We ran r2SCAN+rVV10 on the band of the Si-O stretch of OH bonded to Hf and Si (one mode per cell) at the reacting site after the step O-H* + HfCl4 → O-HfCl3* + HCl on α-cristobalite SiO2(101) surface with 4.9 single silanol groups per nm² (simulation cell of 1.6 nm²) (remark: not checked against measurements; the product may have lower forms; less sure, as it couples to atoms that were held) and found that its infrared intensity (per cell, field normal to the surface) is 30 km/mol.

We ran PBEsol on the band of the wag of CH2 bonded to C and three Ru (one mode per cell) at the reacting site before the step ZnEt* → Zn* + Et* (earlier: ZnEt2 dissociates at its bond to Et) on clean Ru(0001) surface (simulation cell of 1.0 nm²) (remark: not checked against measurements) and found that its infrared intensity (per cell, field normal to the surface) is 0.1 km/mol.

When the band of the O-H stretch of hydrogen-bonded OH bonded to two Al (the higher in wavenumber of 2 such; 2 modes per cell) at the reacting site after the step O-H* + MoOCl4 → O-MoOCl3* + HCl on hydroxylated α-Al2O3(0001), with 15.3 bridging OH per nm² (1.4 nm² cell) is calculated with rev-vdW-DF2 (remark: not checked against measurements; the product may have lower forms), the infrared intensity (per cell, field normal to the surface) is 120 km/mol.

When the band of the C-C stretch of CH3 bonded to C (mixed with the wag of CH2 bonded to C and Ru; rock of CH2 bonded to C and Ru; the higher in wavenumber of 2 such; one mode per cell) at the reacting site after the step Ru(dmbd)(CO)3 → Ru(dmbd)(CO)2* + CO* (dmbd = 2,3-dimethylbutadiene) on clean W(110) surface (simulation cell of 1.1 nm²) is calculated with PBEsol (remark: not checked against measurements; the product may have lower forms), the infrared intensity (per cell, field normal to the surface) is 0.0 km/mol.

When the band of the bend of OH bonded to Ga and In (the lower in wavenumber of 2 such; one mode per cell) at the reacting site after the step O-GaMe2* + H2O → O-GaMe(OH)* + CH4 (earlier: GaMe3 binds at O-H and loses Me as CH4) on amorphous InGaZnO4 with 6.9 OH/nm² (simulation cell of 1.2 nm²) is calculated with rev-vdW-DF2 (remark: not checked against measurements; one small patch, and a learned potential made the glass; the product may have lower forms), the infrared intensity (per cell, field normal to the surface) is 2.2 km/mol.

We ran r2SCAN+rVV10 on the band of the rock of CH3 bonded to N (the 4th highest in wavenumber of 4 such; 5 modes per cell) at the reacting site after the step Hf(NMe2)4 → Hf(NMe2)3* + NMe2* on bare Ir(111) (1.0 nm² cell) (remark: not checked against measurements; the product may have lower forms) and found that its infrared intensity (per cell, field normal to the surface) is 2.3 km/mol.

When the band of the symmetric N-H stretch of weakly hydrogen-bonded NH2 bonded to Si (2 modes per cell) at the reacting site after the step N-H* + HfI4 → N-HfI3* + HI on β-Si3N4(0001) with surface densities of 6.0 nm⁻² for NH2 and 6.0 nm⁻² for NH (simulation cell of 1.5 nm²) is calculated with PBEsol (remark: not checked against measurements; the product may have lower forms), the infrared intensity (per cell, field normal to the surface) is 49 km/mol.

When the band of the antisymmetric deformation of CH3 bonded to Si (6 modes per cell) at the reacting site after the step N-H* + SiMe3(NMe2) → N-SiMe3* + HNMe2 on GaN(10-10) surface with each top-layer Ga capped by one NH2 and each top-layer N by one H (simulation cell of 1.0 nm²) is calculated with rev-vdW-DF2 (remark: not checked against measurements; the product may have lower forms), the infrared intensity (per cell, field normal to the surface) is 10 km/mol.

We ran r2SCAN+rVV10 on the band of the bend of SiH bonded to Cl and two Rh (the lower in wavenumber of 2 such; one mode per cell) at the reacting site before the step SiH2Cl* → SiH2* + Cl* (earlier: SiH2Cl2 dissociates at its bond to Cl) on bare Rh(111) (1.0 nm² cell) (remark: not checked against measurements) and found that its infrared intensity (per cell, field normal to the surface) is 3.1 km/mol.

We ran rev-vdW-DF2 on the band of the antisymmetric Si-C stretch of CH3 bonded to Si (mixed with the rock of CH3 bonded to Si; 2 modes per cell) at the reacting site after the step O-H* + SiMe3(NMe2) → O-SiMe3* + HNMe2 on (111) face of silicon with one OH grafted onto each outermost silicon atom (simulation cell of 1.2 nm²) (remark: not checked against measurements; an idealized termination; the product may have lower forms) and found that its infrared intensity (per cell, field normal to the surface) is 0.1 km/mol.

When the band of the symmetric C-H stretch of CH3 bonded to Si (the higher in wavenumber of 2 such; one mode per cell) at the reacting site after the step SiMe2(NMe2)2 → SiMe2(NMe2)* + NMe2* on bare monoclinic HfO2(-111) (1.3 nm² cell) is calculated with PBEsol (remark: not checked against measurements; the product may have lower forms), the infrared intensity (per cell, field normal to the surface) is 0.1 km/mol.

We ran PBEsol on the band of the Ge-S stretch of SH bonded to Ge (3 modes per cell) at the reacting site before the step S-H* + Hf(NMe2)4 → S-Hf(NMe2)3* + HNMe2 on Ge(100)-2×1 saturated with one SH and one H per dimer (SH groups aligned on one side of the row) (simulation cell of 1.3 nm²) (remark: not checked against measurements; rough, from few k-points) and found that its infrared intensity (per cell, summed over both in-plane directions) is 26 km/mol.

When the band of the Mo-Cl stretch of Cl bonded to Mo (one mode per cell) at the reacting site after the step MoO2Cl2 → MoOCl2* + O* on clean Co(0001) surface (simulation cell of 0.8 nm²) is calculated with PBEsol (remark: not checked against measurements; the product may have lower forms), the infrared intensity (per cell, field normal to the surface) is 25 km/mol.

When the band of the antisymmetric C-H stretch of CH3 bonded to Si (6 modes per cell) at the reacting site after the step SiMe3(NMe2) → SiMe3* + NMe2* on bare InAs(110) (1.6 nm² cell) is calculated with PBEsol (remark: not checked against measurements; the product may have lower forms), the infrared intensity (per cell, field normal to the surface) is 6.9 km/mol.

When the band of the umbrella of GeH3 bonded to Si (2 modes per cell) at the reacting site after the step Ge2H6(g) → GeH3* + GeH3* (at the two atoms of one dimer (bare Si and bare Si)) on otherwise H-covered Si0.5Ge0.5(001)-2×1 (2.5 nm² cell) is calculated with PBEsol (remark: not checked against measurements; the product may have lower forms; rough, from few k-points), the infrared intensity (per cell, summed over both in-plane directions) is 250 km/mol.

When the band of the antisymmetric Mo-O stretch of O bonded to three Mo (the higher in wavenumber of 2 such; one mode per cell) at the reacting site after the step OH* → O* + H* (earlier: OH is adsorbed alone) on clean Mo(110) surface (simulation cell of 1.1 nm²) is calculated with r2SCAN+rVV10 (remark: not checked against measurements; the product may have lower forms), the infrared intensity (per cell, field normal to the surface) is 0.0 km/mol.